Calculated properties

Calculations on rhombohedral Sr2AuO2Br in R-3m, No. 166 (on the lattice of Sr2AgO2Br) with PBEsol yield a lowest zone-center optical phonon frequency (negative if imaginary) of 50.82 1/cm, a relative permittivity εr (electronic contribution, averaged over directions) of 4.026, a mean long-wavelength refractive index of 2.006 and a refractive index difference ne − no of -0.012. With PBEsol, we obtain for Ga2AsSb in Cm (+3% uniaxial strain along [100], other dimensions held) a lowest zone-center optical phonon frequency (negative if imaginary) of 48.08 1/cm. Calculations on CaLaNi2Si4 in Amm2 with HSE06 yield a lowest zone-center optical phonon frequency (negative if imaginary) of 112.1 1/cm. Calculations on orthorhombic Cd3S2Se in Immm, No. 71 (at 0.5 GPa) with r2SCAN yield a lowest zone-center optical phonon frequency (negative if imaginary) of 62.92 1/cm. Calculations on A15 V3Ge in Pm-3n with r2SCAN yield a lowest zone-center optical phonon frequency (negative if imaginary) of 144.6 1/cm. Calculations on hexagonal TaHfInC in P-6m2, No. 187 with PET-MAD-S 1.6 (machine-learned potential) yield a lowest zone-center optical phonon frequency (negative if imaginary) of 45.53 1/cm. Calculations on triclinic PI3 in P-1, No. 2 with r²SCAN+D3(BJ) yield a lowest zone-center optical phonon frequency (negative if imaginary) of 20.42 1/cm. With HSE06, we obtain for tetragonal CaMgSbH in P4/nmm, No. 129 (on the lattice of CaMgBiH) a lowest zone-center optical phonon frequency (negative if imaginary) of 73.28 1/cm. With r2SCAN, we obtain for monoclinic Cs2Zn2SnTe4 in C2/m, No. 12 a lowest zone-center optical phonon frequency (negative if imaginary) of 40.11 1/cm. With r²SCAN+rVV10, we obtain for MoOBr2I2 in C2/m (+0.75% biaxial strain in the (001) plane) a lowest zone-center optical phonon frequency (negative if imaginary) of -138.6 1/cm. With HISS, we obtain for rhombohedral Ti2NiAl3 in R-3m, No. 166 (on the lattice of Ti2PdAl3) a lowest zone-center optical phonon frequency (negative if imaginary) of 106.0 1/cm. With PBEsol, we obtain for rhombohedral Al5N2P2As in R3m, No. 160 (-1% uniaxial strain along [1-100]) a lowest zone-center optical phonon frequency (negative if imaginary) of 49.29 1/cm. With SevenNet-l3i5 (machine-learned potential), we obtain for tetragonal LaBiO4 in I41/a, No. 88 a lowest zone-center optical phonon frequency (negative if imaginary) of 56.75 1/cm. With MACE-MPA-0 (machine-learned potential), we obtain for cubic Na3TeO4Cl in P-43m, No. 215 a lowest zone-center optical phonon frequency (negative if imaginary) of 82.82 1/cm. Calculations on orthorhombic SrLaAgSe3 in Cmcm, No. 63 with PBEsol yield a lowest zone-center optical phonon frequency (negative if imaginary) of 37.45 1/cm. With PBEsol, we obtain for ScMn5 in F-43m (remark: not the ground state) a lowest zone-center optical phonon frequency (negative if imaginary) of 142.4 1/cm. Calculations on ZnGa2SiAs4 in I-42m (+2% biaxial strain in the (100) plane) with PET-OMAD-S (machine-learned potential) yield a lowest zone-center optical phonon frequency (negative if imaginary) of 75.37 1/cm. Calculations on hexagonal RhAs in P63/mmc, No. 194 with HSE06 yield a lowest zone-center optical phonon frequency (negative if imaginary) of 76.54 1/cm. Measurements on ZnSe (F-43m) find a refractive index of 2.44 (at 2300 nm). Measurements on ZnSe (phase not stated) find an electronic permittivity of 5.9 (optical dielectric constant). With r2SCAN, we obtain for ZnSe in P3m1 a lowest zone-center optical phonon frequency (negative if imaginary) of 26.06 1/cm, a relative permittivity εr (electronic contribution, averaged over directions) of 6.351 and a mean long-wavelength refractive index of 2.520. With r2SCAN, we obtain for rhombohedral YTlTe2 in R-3m, No. 166 a lowest zone-center optical phonon frequency (negative if imaginary) of 42.08 1/cm, a relative permittivity εr (electronic contribution, averaged over directions) of 8.626 and a mean long-wavelength refractive index of 2.937. Calculations on monoclinic AgIn4 in C2/m, No. 12 with PBEsol yield a lowest zone-center optical phonon frequency (negative if imaginary) of 32.13 1/cm. Calculations on cubic TiAgCu4 in F-43m, No. 216 (+3% shear strain between [001] and [110]) with r2SCAN yield a lowest zone-center optical phonon frequency (negative if imaginary) of 94.85 1/cm. With MACE-MPA-0 (machine-learned potential), we obtain for monoclinic MnSnNi10 in C2/m, No. 12 a lowest zone-center optical phonon frequency (negative if imaginary) of 84.82 1/cm. Calculations on monoclinic ordered Cu5Sn0.5Ge0.5 in C2/m, No. 12 (at 1.5 GPa) with PET-OMat-S (machine-learned potential) yield a lowest zone-center optical phonon frequency (negative if imaginary) of 71.18 1/cm. Calculations on cubic SrLaAgAl in F-43m, No. 216 with PBEsol yield a lowest zone-center optical phonon frequency (negative if imaginary) of 68.43 1/cm. With PBEsol, we obtain for hexagonal CrSi2 (-3% biaxial strain in the (0001) plane) a lowest zone-center optical phonon frequency (negative if imaginary) of 210.1 1/cm. With PET-MAD-S 1.6 (machine-learned potential), we obtain for Mg3ZnTe4 in R-3m a lowest zone-center optical phonon frequency (negative if imaginary) of 25.05 1/cm. Calculations on tetragonal Li2CdI4 in P-42m, No. 111 with r2SCAN yield a lowest zone-center optical phonon frequency (negative if imaginary) of 39.81 1/cm. With r2SCAN, we obtain for rhombohedral LaAuO2 in R-3m, No. 166 (+1.5% biaxial strain in the (0001) plane, other dimensions held) a lowest zone-center optical phonon frequency (negative if imaginary) of 79.67 1/cm. Calculations on trigonal HfCrSi2C4 in P3m1, No. 156 (on the lattice of HfMoSi2C4) with PBEsol yield a lowest zone-center optical phonon frequency (negative if imaginary) of 54.06 1/cm. Calculations on L21 NbRu2Al (+1.5% biaxial strain in the (001) plane, other dimensions held) with HSE06 yield a lowest zone-center optical phonon frequency (negative if imaginary) of 194.4 1/cm. With PBEsol, we obtain for cubic ZrAgAu4 in F-43m, No. 216 a lowest zone-center optical phonon frequency (negative if imaginary) of -41.00 1/cm.